First-principles data

Mo(N(CH3)2)3 adsorbed on Mo(321) by optB88-vdW//rev-vdW-DF2 (remark: the same calculation in rev-vdW-DF2 missed its lab check) => energy of formation from Mo(s), CH4(g), NH3(g) and H2(g) 2.42 eV
the gas-phase dissociative ionization e⁻ + CrOCl → CrCl⁺ + O + 2 e⁻ by B2GP-PLYP-D3(BJ)//ωB97X-D3(BJ) (remark: not checked against measurements; spin-contaminated) => E_th (thermochemical, 0 K) 12.80 eV
elementary step CH3NH* → CH3N* + H* at the Si/Ti-terminated (0001) surface of Ti5Si3 by rev-vdW-DF2 (remark: this method missed its lab check; the program warned about an electronic state) => activation energy from the adsorbed reactant 0.36 eV
CH2-bridged OSG (SiCOH) with CH2 at 25% of the bridging sites (modeled as Si32C16O48H32), reaction Si-C + HCl → Si-Cl + H-C of one molecule with one Si-C bond, at one 1.84 Å bond picked as typical, with the attacked Si bonded to 3 O and 1 C, and the leaving C to 2 H and 2 Si at angles of 105°, 106° and 132° to the bond, at the transition state by r²SCAN+rVV10 (remark: the glass is a bond-switching model) => QTAIM charge of the attacked Si center 3.14 e, net Bader charge on the departing C -1.07 e, partial charge (Bader) on the molecule's Cl -0.75 e, QTAIM charge of the transferred H atom 0.16 e
TiCl2/TiN(100) with mixed N/Ti termination by r²SCAN+rVV10//rev-vdW-DF2 (remark: the same calculation in rev-vdW-DF2 missed its lab check) => energy of formation from Ti(s), HCl(g) and H2(g) -4.15 eV
α-trisilicon tetranitride [P31c], silicon-site vanadium, on the 6c site with 4 N neighbours at a mean 1.74 Å by DFT-r2SCAN => no. of unpaired electrons for defect charge +1 0.0, no. of unpaired electrons for defect charge 0 1, no. of unpaired electrons for defect charge -1 2, no. of unpaired electrons for defect charge -2 3, local magnetic moment on the V atom in charge state 0, within its PAW sphere 0.96 μ_B, local magnetic moment on the V atom in charge state -1, within its PAW sphere 1.79 μ_B
hydroxylated anatase TiO2(001) surface with 4.7 terminal OH per square nanometre, etch step HF(g) → F (on 1 Ti) + H (on 1 O) (HF splitting its H-F bond, starting over Ti and O), 1.28 nm² cell by transition-state theory on rev-vdW-DF2//r²SCAN+rVV10 (remark: not checked against measurements) => log10(rate/s⁻¹) per free site, from the gas at 1 Torr and 250 °C 4.6, log10(rate/s⁻¹) per free site, from the gas at 1 Torr and 600 °C 4.0, lg(k/s⁻¹) at 25 °C, reactant already adsorbed 10.8, lg(k/s⁻¹) at 250 °C, reactant already adsorbed 11.4
free-standing (100) nanosheet of β-Ga2O3 (C2/m) containing 6 layers of cations, indexed on a 12.2 × 3.0 × 5.8 Å cell, 2×1 cell, with 4 HF taken up on each face per 35 Å² cell by r²SCAN+rVV10 (remark: not checked against measurements) => interlayer separation Δz between cation planes 1 and 2 (plane 1 at the surface, two-face average) 2.968 Å, interlayer separation Δz between cation planes 2 and 3 (plane 1 at the surface, two-face average) 2.977 Å, interlayer separation Δz between cation planes 3 and 4 (plane 1 at the surface, two-face average) 2.969 Å
Ni in place of one Ru atom 0.7 Å below the Ru(10-10) surface by r²SCAN+rVV10 on rescaled rev-vdW-DF2 geometries (remark: the same calculation in rev-vdW-DF2 missed its lab check on pure metals) => substitutional incorporation energy of Ni from its ferromagnetic elemental solid, with the displaced Ru placed in solid Ru 0.12 eV, energy change on moving the impurity to this site from an equivalent site 4.6 Å below the surface -0.27 eV
native oxide of molybdenum, modeled as amorphous MoO3 with 4.1 OH per nm², tetrakis(dimethylamido)hafnium adsorbed on a full inhibitor layer of butanethiol (bound by BuSH + OH* → C4H9S* + H2O; 4.1 per nm²), less one molecule per cell,, 1.46 nm² cell by HSE06-D3(BJ)//r²SCAN+rVV10 (remark: not checked against measurements; one patch of a glass that a learned potential made) => energy change on adsorption of the intact molecule (negative if bound) -0.78 eV
Al–Br bond cleavage in Al(CH3CH(CH2)CH3)2Br* to give Al(CH3CH(CH2)CH3)2* and Br* on the Al-terminated (110) surface of Al3Ti by harmonic transition-state theory on r²SCAN+rVV10//rev-vdW-DF2 (remark: the same calculation in rev-vdW-DF2 missed its lab check on barriers) => log10(k_f/s⁻¹) at 200 °C 11.7, log10(k_f/s⁻¹) at 300 °C 11.8, log10(k_f/s⁻¹) at 400 °C 11.9, log10 of the reverse reaction rate per site in s⁻¹ at unit coverages and 300 °C 10.6, log10 of the reactive sticking probability at 300 °C 0.0
CH2NH2(ads) → CHNH2(ads) + H(ads) on Al-terminated Al3Ta(110) by harmonic transition-state theory on RPBE//rev-vdW-DF2 => log10(k_f/s⁻¹) at 200 °C -4.5, log10(k_f/s⁻¹) at 300 °C -1.4, log10(k_f/s⁻¹) at 400 °C 0.7, log10 of the reverse reaction rate per site in s⁻¹ at unit coverages and 300 °C 8.9
gaseous VBr, name: vanadium monobromide by ωB97M-V//ωB97X-D3(BJ) (remark: not checked against measurements) => adiabatic ionization energy (AIE) 7.38 eV, vertical first electron affinity 1.16 eV
indium zinc oxide (amorphous, 5 In per 1 Zn), O atom (bonded to 3 In; 3.65 Å from the defect) at interstitial H (charge -1; as H on metal; nearest metals In at 1.9 Å, In at 2.0 Å, In at 2.7 Å, In at 2.9 Å and In at 3.4 Å) by HSE06 on r²SCAN geometries (remark: such values missed their lab check; a learned potential made the glass; usually not the lowest form at this charge; includes a lasting rearrangement of the glass) => ¹⁷O C_Q 3.98 MHz
polar-oriented GaN with SiO2 overlayers, Si atom (bonded to 4 O at 1.57 to 1.81 Å; 2.9 Å from the defect's centre; 2.5 Å into the amorphous SiO2 from the interface at the Ga face (0001) of GaN) at an O vacancy (charge +2; 1.2 Å into the amorphous SiO2 from the interface at the Ga face (0001) of GaN) in a stack by DFT-HSE06 (remark: one small model of the interface; atoms move off their sites) => Si IAO charge (ground state) 1.81 e
homogeneous gas reaction in which RhF6 and AlH3 swap ligands to yield RhHF5 and AlH2F by ωB97X-D3(BJ) => Rh–F interatomic distance for the bond that reacts in the first reactant 1.81 Å, Mayer bond index for the Rh-F bond that reacts in the first reactant 0.90, Hirshfeld atomic charge on rhodium in reactant 1 1.05 e, length of the aluminum–hydrogen bond that reacts in the second reactant 1.59 Å, second-reactant Mayer bond order for the Al–H bond that undergoes reaction 0.95, Hirshfeld charge of the aluminum atom in the second reactant 0.49 e
a shorted capacitor of polar (Pca21) Hf0.5Zr0.5O2 (001) between Mo(110) electrodes, 8 cation planes thick, ordered alloy, bcc Mo strained to fit the film, abrupt single-domain model, polarization counted from cubic fluorite, with 1/2 O removed for each outermost cation at its top interface, polarized away from the top interface by TASK on r²SCAN+rVV10 geometries (remark: not checked against measurements) => top-contact Schottky barrier for electrons minus that of the stoichiometric contact -0.16 eV
methylated amorphous SiO2 with 2.8 × 10¹⁴ Si-CH3/cm² and 1.4 × 10¹⁴ OH/cm² (SiOCH model), (1,3-cyclohexadiene)(p-cymene)ruthenium adsorbed on a full inhibitor layer of acetic acid (bound by AcOH + OH* → C2H3O2* + H2O; 0.7 per nm²), 1.45 nm² cell, gas at 10 Pa by transition-state theory on rev-vdW-DF2//r²SCAN+rVV10 (remark: not checked against measurements; one patch of a glass that a learned potential made; the slab may have a lower form; with estimated vibrations) => log10 θ_mol,eq (fractional, non-reactive) at 250 °C -9.2
Sc2RuIn [P4/mmm] by RPBE (remark: not checked against measurements) => electron-phonon coupling constant λ 0.206, transport electron-phonon coupling constant λ_tr along a 0.226, λ_tr,c 0.214, ω_ln (log-averaged phonon frequency) 15.2 meV
aqueous [Ni(HPO4)(H2O)5], octahedral, triplet, ligand bound by 1 phosphoryl O, protonated at phosphoryl O; ligand, in any protonation state: phosphate by B3LYP-D4/C-PCM with 12 explicit outer waters => mean nickel–phosphoryl oxygen bond length 2.090 Å, average Ni–OH₂ bond length 2.113 Å, number of solute–H···OH₂ hydrogen bonds to the outer waters 9, number of hydrogen bonds accepted from outer-sphere water molecules 9
gaseous Re(OH)2, name: dihydroxorhenium by ωB97M-V without VV10//ωB97X-D3(BJ) (remark: not checked against measurements; a ground state's spin is unsure) => α_iso (static, electronic) 8.49 Å3
F on O's site in amorphous In-Ga-Zn oxide (In:Ga:Zn = 1:3:6), at an O site originally bonded to In at 2.12 Å, Zn at 2.15 Å, In at 2.29 Å, In at 2.41 Å by HSE06 (relaxed in HSE06) (remark: a learned potential made the glass; not checked against measurements; one site in one model) => O vacancy filling energy relative to ½F2 (q = 0 empty, q = +1 filled, E_F at the CBM, negative if exothermic) -4.27 eV, O vacancy filling energy relative to ½F2 (q = +2 empty, q = +1 filled, E_F at the CBM, negative if exothermic) -4.35 eV
alpha-gallium mononitride, gallium-site arsenic, charge +2, no free-carrier scattering, 1e20 defects/cm³, averaged over directions by HSE06 (partly with r²SCAN force constants) + T-matrix and Boltzmann transport (remark: the same calculation in r2SCAN missed its lab check on dopants that give free carriers; the defect's scattering is probably a little low) => κ_lat at 300 K with boundary scattering (L = 20 nm) 18.2 W/(m K), κ_lat at 300 K with boundary scattering (L = 100 nm) 45.2 W/(m K), κ_lat at 300 K with boundary scattering (L = 1000 nm) 98.5 W/(m K)
4H-SiC [P63mc], 4H polytype, 300 K, relaxation-time approximation by HSE06 (partly with r²SCAN force constants) + Boltzmann transport (3- and 4-phonon and isotope scattering) => cutoff phonon mean free path for 10% accumulation of κ_lat 82 nm, cutoff phonon mean free path for 50% accumulation of κ_lat 960 nm, cutoff phonon mean free path for 90% accumulation of κ_lat 9500 nm